compound; functional; remark; result
interface of SrTi0.5Hf0.5O3 with LaScO3, (001) orientation, at the in-plane lattice constant of NdScO3; a dielectric-dependent hybrid + spin-orbit coupling; -; "barrier height for holes going from SrTi0.5Hf0.5O3 to LaScO3 -0.093 eV; calculated E_g(SrTi0.5Hf0.5O3) 4.666 eV; calculated E_g(LaScO3) 6.184 eV"
interface of YLu0.25Ga0.75O3 with PbTiO3, (001) orientation, at the in-plane lattice constant of YLu0.25Ga0.75O3; a dielectric-dependent hybrid + spin-orbit coupling; -; "barrier height for holes going from YLu0.25Ga0.75O3 to PbTiO3 -1.230 eV; calculated E_g(YLu0.25Ga0.75O3) 6.165 eV; calculated E_g(PbTiO3) 2.311 eV"
BaSn0.5Ti0.5O3/LaInO3 on BaSn0.5Ti0.5O3(001); a dielectric-dependent hybrid + spin-orbit coupling; -; "barrier height for holes going from BaSn0.5Ti0.5O3 to LaInO3 -0.429 eV; calculated E_g(BaSn0.5Ti0.5O3) 4.799 eV; calculated E_g(LaInO3) 4.873 eV"
interface of InP with Hg0.125Zn0.875Se0.5Te0.5, (110) orientation, at the in-plane lattice constant of InP; HSE06 + spin-orbit coupling; -; "barrier height for holes going from InP to Hg0.125Zn0.875Se0.5Te0.5 -0.181 eV; calculated E_g(InP) 1.384 eV; calculated E_g(Hg0.125Zn0.875Se0.5Te0.5) 1.562 eV"
interface of CaGe0.25Ti0.75O3 with SrTi0.5Sn0.5O3, (001) orientation, at the in-plane lattice constant of SrTiO3; a dielectric-dependent hybrid + spin-orbit coupling; -; "barrier height for holes going from CaGe0.25Ti0.75O3 to SrTi0.5Sn0.5O3 0.338 eV; calculated E_g(CaGe0.25Ti0.75O3) 4.046 eV; calculated E_g(SrTi0.5Sn0.5O3) 5.305 eV"
interface of InSb0.25As0.75 with CdSe, (110) orientation, at the in-plane lattice constant of CdSe; HSE06 + spin-orbit coupling; -; "barrier height for holes going from InSb0.25As0.75 to CdSe 1.132 eV; calculated E_g(InSb0.25As0.75) 0.080 eV; calculated E_g(CdSe) 1.387 eV"
interface of β-Al1.25In0.25Ga0.5O3 with β-AlGaO3, (001) orientation, at the in-plane lattice constant of β-Al1.25In0.25Ga0.5O3; a dielectric-dependent hybrid + spin-orbit coupling; this method failed a lab check: barrier for holes; barrier height for holes going from β-Al1.25In0.25Ga0.5O3 to β-AlGaO3 -0.077 eV
interface of β-Ga1.25Al0.75O3 with β-Ga1.75Al0.25O3, (−201) orientation, at the in-plane lattice constant of β-Ga1.75Al0.25O3; a dielectric-dependent hybrid + spin-orbit coupling; this method failed a lab check: barrier for holes; barrier height for holes going from β-Ga1.25Al0.75O3 to β-Ga1.75Al0.25O3 -0.104 eV
interface of Pb0.5Ba0.5ZrO3 with PbHfO3, (001) orientation, at the in-plane lattice constant of Pb0.5Ba0.5ZrO3; a dielectric-dependent hybrid + spin-orbit coupling; -; "barrier height for holes going from Pb0.5Ba0.5ZrO3 to PbHfO3 -0.284 eV; calculated E_g(Pb0.5Ba0.5ZrO3) 4.388 eV; calculated E_g(PbHfO3) 3.010 eV"
interface of β-Ga1.25Al0.75O3 with β-Ga0.75Al1.25O3, (−201) orientation, at the in-plane lattice constant of β-Ga0.75Al1.25O3; a dielectric-dependent hybrid + spin-orbit coupling; this method failed a lab check: barrier for holes; barrier height for holes going from β-Ga1.25Al0.75O3 to β-Ga0.75Al1.25O3 0.161 eV
β-Al0.25Ga1.75O3/β-Al0.75In0.25GaO3 on β-Al0.25Ga1.75O3(001); a dielectric-dependent hybrid + spin-orbit coupling; this method failed a lab check: barrier for holes; barrier height for holes going from β-Al0.25Ga1.75O3 to β-Al0.75In0.25GaO3 0.049 eV
interface of β-Ga2O3 with β-Ga1.75Al0.25O3, (−201) orientation, at the in-plane lattice constant of β-Al1.5In0.5O3; a dielectric-dependent hybrid + spin-orbit coupling; this method failed a lab check: barrier for holes; barrier height for holes going from β-Ga2O3 to β-Ga1.75Al0.25O3 0.012 eV
interface of AlSb0.5P0.5 with Cd0.375Zn0.625Se, (110) orientation, at the in-plane lattice constant of AlSb0.5P0.5; HSE06 + spin-orbit coupling; -; "barrier height for holes going from AlSb0.5P0.5 to Cd0.375Zn0.625Se 0.901 eV; calculated E_g(AlSb0.5P0.5) 1.484 eV; calculated E_g(Cd0.375Zn0.625Se) 1.852 eV"
interface of BiLuO3 with SrSnO3, (001) orientation, at the in-plane lattice constant of SrSnO3; a dielectric-dependent hybrid + spin-orbit coupling; -; "barrier height for holes going from BiLuO3 to SrSnO3 1.610 eV; calculated E_g(BiLuO3) 3.557 eV; calculated E_g(SrSnO3) 4.281 eV"
interface of β-In0.25Al0.75GaO3 with β-Ga1.75Al0.25O3, (001) orientation, at the in-plane lattice constant of β-Ga2O3; a dielectric-dependent hybrid + spin-orbit coupling; this method failed a lab check: barrier for holes; barrier height for holes going from β-In0.25Al0.75GaO3 to β-Ga1.75Al0.25O3 -0.010 eV
Al0.25Ga0.75As0.75P0.25/ZnS0.5625Se0.1875Te0.25 on GaAs(110); HSE06 + spin-orbit coupling; -; "barrier height for holes going from Al0.25Ga0.75As0.75P0.25 to ZnS0.5625Se0.1875Te0.25 0.509 eV; calculated E_g(Al0.25Ga0.75As0.75P0.25) 1.772 eV; calculated E_g(ZnS0.5625Se0.1875Te0.25) 2.132 eV"
interface of In0.875Ga0.125P0.6875Sb0.3125 with In0.5625Ga0.4375As0.75Sb0.25, (001) orientation, at the in-plane lattice constant of GaSb; HSE06 + spin-orbit coupling; -; "barrier height for holes going from In0.875Ga0.125P0.6875Sb0.3125 to In0.5625Ga0.4375As0.75Sb0.25 -0.068 eV; calculated E_g(In0.5625Ga0.4375As0.75Sb0.25) 0.178 eV"
β-In0.25Ga1.75O3/β-In0.5Ga1.5O3 on β-In0.5Ga1.5O3(010); a dielectric-dependent hybrid + spin-orbit coupling; this method failed a lab check: barrier for holes; barrier height for holes going from β-In0.25Ga1.75O3 to β-In0.5Ga1.5O3 -0.016 eV
interface of Na0.5K0.5NbO3 with Ca0.5Sr0.5HfO3, (001) orientation, at the in-plane lattice constant of Y0.5Bi0.5Sc0.5Lu0.5O3; a dielectric-dependent hybrid + spin-orbit coupling; -; "barrier height for holes going from Na0.5K0.5NbO3 to Ca0.5Sr0.5HfO3 0.657 eV; calculated E_g(Na0.5K0.5NbO3) 2.846 eV; calculated E_g(Ca0.5Sr0.5HfO3) 6.493 eV"
interface of Mg0.6875Cd0.3125S with Ge, (110) orientation, at the in-plane lattice constant of GaAs; HSE06 + spin-orbit coupling; -; "barrier height for holes going from Mg0.6875Cd0.3125S to Ge -2.693 eV; calculated E_g(Mg0.6875Cd0.3125S) 3.524 eV; calculated E_g(Ge) 0.711 eV"
interface of PbTiO3 with AgTaO3, (001) orientation, at the in-plane lattice constant of SrTiO3; a dielectric-dependent hybrid + spin-orbit coupling; -; "barrier height for holes going from PbTiO3 to AgTaO3 0.567 eV; calculated E_g(PbTiO3) 2.410 eV; calculated E_g(AgTaO3) 3.285 eV"
interface of SrTiO3 with CaTi0.25Hf0.75O3, (001) orientation, at the in-plane lattice constant of SrTiO3; a dielectric-dependent hybrid + spin-orbit coupling; -; "barrier height for holes going from SrTiO3 to CaTi0.25Hf0.75O3 0.550 eV; calculated E_g(SrTiO3) 3.447 eV; calculated E_g(CaTi0.25Hf0.75O3) 5.098 eV"
interface of PbSnO3 with PbTi0.5Sn0.5O3, (001) orientation, at the in-plane lattice constant of PbTi0.5Sn0.5O3; a dielectric-dependent hybrid + spin-orbit coupling; -; "barrier height for holes going from PbSnO3 to PbTi0.5Sn0.5O3 -0.347 eV; calculated E_g(PbSnO3) 3.168 eV; calculated E_g(PbTi0.5Sn0.5O3) 3.298 eV"
interface of Pb0.5Sr0.5ZrO3 with LaScO3, (001) orientation, at the in-plane lattice constant of Pb0.5Sr0.5ZrO3; a dielectric-dependent hybrid + spin-orbit coupling; -; "barrier height for holes going from Pb0.5Sr0.5ZrO3 to LaScO3 0.704 eV; calculated E_g(Pb0.5Sr0.5ZrO3) 4.310 eV; calculated E_g(LaScO3) 6.066 eV"